Crystal; Space group; Case; Functional; Remark; Result
a-InGaO (In:Ga = 1:2); -; "O atom (bonded to 2 In and 2 Ga; 3.71 Å from the defect) at an O vacancy holding one H (charge -1; as H on metal; the missing O was bonded to 4 In; nearest metals In at 2.0 Å, In at 2.1 Å, In at 2.2 Å, In at 2.8 Å and Ga at 3.3 Å)"; r²SCAN; "such values missed their lab check; a learned potential made the glass; metals trap two of the electrons, and in HSE06 such forms are almost never as stable as charge +1"; "nuclear quadrupole coupling constant C_Q of ¹⁷O 3.08 MHz; electric-field-gradient (EFG) asymmetry η 0.30"
a-Si3N4 with 4.3 NH2/nm² and 4.3 NH/nm²; -; reaction Co(CO)3(NO) → Co(CO)2(NO)* + CO, 1.16 nm² cell, gas at 10 Pa; transition-state theory on ωB97M-V//r2SCAN+rVV10; "r2SCAN+rVV10 missed its lab check on sticking probabilities; its edge-sharing tetrahedra may be unusually reactive; its electronic state is in doubt; one patch of a glass that a learned potential made; the adsorbed and transition states count from slightly different forms of the surface; the slab has a lower form"; "Arrhenius Ea of the reaction from the adsorbed state at 250 °C 0.93 eV; log10[k(250 °C)/s⁻¹] for the adsorbed precursor state reacting 3.8"
non-crystalline Ga2O3; -; "Ga atom (neighbours O at 1.83, 1.89, 1.93, 2.02 and 2.07 Å; nearest metal Ga at 2.90 Å; 5.22 Å from the defect) at an O vacancy (charge +1; the missing O was bonded to 3 Ga; nearest metals Ga at 1.9 Å, Ga at 2.3 Å, Ga at 2.5 Å, Ga at 2.7 Å and Ga at 2.9 Å)"; r²SCAN; "a learned potential made the glass; the structure isn't a minimum in HSE06; this form is never the stable one in HSE06"; "s-like net spin within the atom's PAW radius 0.003 electrons; spin-up minus spin-down p occupancy of the atom's PAW sphere 0.001 electrons; on-site d spin population (PAW sphere) 0.001 electrons"
non-crystalline In–Ga–Zn oxide with [In]:[Ga]:[Zn] = 5:1:3; -; "O atom (bonded to 2 In and 1 Zn; 2.90 Å from the defect) at an O vacancy holding one H (charge -1; as H on metal; the missing O was bonded to 2 In, 1 Ga and 1 Zn; nearest metals In at 1.8 Å, In at 1.9 Å, In at 2.7 Å, In at 3.3 Å and Ga at 3.6 Å)"; r²SCAN; "not checked against measurements; a learned potential made the glass; it may ionize in a larger cell; metals trap two of the electrons, and in HSE06 such forms are almost never as stable as charge +1; without the cell's charged background, about 0.2 eV higher per unit of positive charge; with the core hole its sign may differ"; "O 1s binding energy shift without final-state effects, relative to the O average in the defect-free film -0.37 eV; initial-state contribution to the O 1s binding energy shift, referenced to the same atom with no defect present 0.39 eV"
α-alumina; -; O_i-H_i associate, charge +1, atom: O with 1 O at 1.46 Å and 2 Al at 1.86 to 1.99 Å, part of the defect; HSE06 ΔSCF on r2SCAN geometries; such values missed their lab check; O 1s core-level shift relative to the perfect crystal 2.77 eV
In-doped wurtzite Al0.83Sc0.17N with In on 16.7% of cation sites; -; stress-free, one quasi-random Al32Sc8In8N48 cell; r²SCAN; the same calculation in r2SCAN+rVV10 missed its lab check; "electronic dielectric constant in the basal plane 4.96; high-frequency relative permittivity ε∞ along c 5.17"
an isolated pair of neutral O and Kr atoms; -; lowest electronic state found, relative to the separate atoms; scalar-relativistic PBE0; not checked against measurements; interaction energy at a separation of 2.8 Å 0.027 eV
hydroxylated α-cristobalite SiO2(101) (single silanols, 4.9 OH/nm²); -; "surface Si atom (bonded to 3 O, and to S of the adsorbate; 1.8 Å below the adsorbate-free surface's top heavy atom) beside the adsorbed product of the step OH* + EtSH → SEt* + H2O, coverage 0.61 per nm²"; r2SCAN on r2SCAN+rVV10 geometries; the product may have lower forms; "ground-state q_Bader(Si) 3.11 e; Q_Bader of Si (final state, incl. core-hole charge) 2.90 e"
anatase (titanium dioxide); -; Fe_Ti center, charge +2, spin 2, about Cs symmetry, nucleus: Fe with 6 O at 1.78 to 1.90 Å, part of the defect and with the most spin; HSE; a lower, rearranged state exists; "integrated spin magnetization in the atom's Voronoi volume 2.713 electrons; spin-up minus spin-down s occupation in the atom's PAW sphere 0.011 electrons; site-projected net spin of p character (PAW sphere) 0.021 electrons; integrated d spin density inside the atomic PAW sphere 2.657 electrons"
gas-phase reaction Si(NEtMe)4 + NH3 → Si(NH2)(NEtMe)3 + HNEtMe; -; -; ωB97M(2)//PBE0-D3(BJ); not checked against measurements; heat of reaction at 298 K (ΔH, negative if exothermic) 9.0 kJ mol⁻¹
amorphous InGaZnO4 surface with an OH density of 6.9 nm⁻²; -; "tetrakis(dimethylamido)hafnium adsorbed on a full inhibitor layer of aniline (bound by aniline + OH* → C6H6N* + H2O; 4.3 per nm²), less one molecule per cell,, 1.16 nm² cell"; r2SCAN+rVV10; "one patch of a glass that a learned potential made; the slab has a lower form"; "shortest distance from the molecule's Hf to an inhibitor's H 3.13 Å; height of the precursor's Hf relative to the undisturbed layer's topmost non-H atom 1.8 Å; net Bader charge on the adsorbed molecule 0.02 e"
gas-phase reaction Mg(NMe2)2 + NH3 → Mg(NH2)(NMe2) + HNMe2; -; -; ωB97M(2)//PBE0-D3(BJ); not checked against measurements; heat of reaction at 298 K (ΔH, negative if exothermic) -11.3 kJ mol⁻¹
elementary step CH2CHCH2O* + O* → CH2CHCHO* + OH* on Cu(111); -; -; RPBE//rev-vdW-DF2; not checked against measurements; reaction energy relative to isolated adsorbed species, without coadsorbate interactions -0.29 eV
Si substituting for Ni at the coincidence interface of Si-terminated NiSi2(111) with Ti-terminated TiN(111); -; one antisite atom per 0.88 nm², matched at 7:12 surface cells, rotated by 10.9°, TiN strained by -2.8% and -2.8%; GGA-PBEsol; "the same calculation in r2SCAN missed its lab check; an idealized interface, with no sites tried inside the TiN; the conductor would break within itself first"; Rice–Wang ΔW_sep per antisite atom, antisite on the TiN fracture surface (negative = embrittling) 0.14 eV
reaction Ru(EtCp)(dmpd)(g) + chd(g) → Ru(s) + cyclo[C(CHCH3)CHCHCHCH](g) + cyclo[CH2CH2CH2CH2CHCH](g) + 2 CH3CCH(g) + 1/2 C2H4(g); -; chd: 1,3-cyclohexadiene, dmpd: 2,4-dimethylpentadienyl; ωB97M-V with measured sublimation enthalpies; this method missed its lab check; 298 K reaction enthalpy 3.22 eV
ZrO2, polar orthorhombic phase (Pca21); -; (111) film at +1% biaxial strain, uniform polarization reversal through the tetragonal structure; r2SCAN+rVV10; -; "average anion displacement relative to the cations 0.556 Å; average dynamical charge per anion along the switching path -1.97 e"
SiH3(a) → SiH2(a) + H(a) on the Si-terminated (10-12) face of TaSi2; -; -; optB88-vdW//rev-vdW-DF2; not checked against measurements; reaction energy relative to isolated adsorbed species, without coadsorbate interactions -0.16 eV
single gas-phase pair of neutral Li and K atoms; -; lowest electronic state found, classical scattering by the repulsive part of the potential, by centre-of-mass energy; scalar-relativistic r2SCAN; not checked against measurements; "momentum-transfer cross section at 100 eV 1.74 Å²; momentum-transfer cross section at 300 eV 0.760 Å²; momentum-transfer cross section at 1000 eV 0.283 Å²; momentum-transfer cross section at 3000 eV 0.0919 Å²"
hexagonal germanium dioxide; -; Al_Ge center; r²SCAN; this charge state isn't settled; "nearest-neighbor Al-O distance (charge state +3) 1.70 Å; off-centre displacement of the Al atom at charge +3 2.09 Å; nearest-neighbor Al-O distance (charge state 0) 1.71 Å; off-centre displacement of the Al atom at charge 0 0.19 Å"
gas-phase reaction Pb(NEtMe)2 → PbH(NEtMe) + MeN=CHMe; -; -; ωB97M(2)//PBE0-D3(BJ); not checked against measurements; heat of reaction at 298 K (ΔH, negative if exothermic) 91.6 kJ mol⁻¹
a-InZnO (In:Zn = 1:3); -; "H atom (neighbours Zn at 1.76 Å (which has 4 O), Zn at 1.80 Å (4 O); nearest O at 2.29 and 2.41 Å) with the most spin in its sphere at interstitial H (charge 0; as H on metal; nearest metals Zn at 1.8 Å, Zn at 1.8 Å, Zn at 2.4 Å, Zn at 3.0 Å and Zn at 3.1 Å)"; r²SCAN; "a learned potential made the glass; the structure isn't a minimum in HSE06; this form is never the stable one in HSE06"; s-like net spin within the atom's PAW radius 0.176 electrons
wurtzite zinc oxide; P63mc; P_Zn center; r²SCAN; -; "nearest-neighbor P-O distance (charge state +3) 1.56 Å; off-centre displacement of the P atom at charge +3 0.03 Å"
interstitial F in the W(110) subsurface; -; 1.8 F atoms/nm², most stable site 2.15 to 4.3 Å deep; BEEF-vdW on rescaled rev-vdW-DF2 geometries; the same calculation in rev-vdW-DF2 missed its lab check on pure metals; "reaction energy for HF(g) → F(absorbed) + ½ H2(g) (negative if exothermic) 5.44 eV; energy referenced to fluorine adsorbed on the surface 6.61 eV"
clean TiN(100); -; "tricarbonyl(trimethylenemethane)ruthenium adsorbed on a full inhibitor layer of hexanethiol (bound by HexSH → C6H13S* + ½ H2; 5.6 per nm²), 1.78 nm² cell"; rev-vdW-DF2//r2SCAN+rVV10; "not checked against measurements; its electronic state is in doubt"; molecular adsorption energy, E(surface + molecule) − E(surface) − E(molecule) -0.24 eV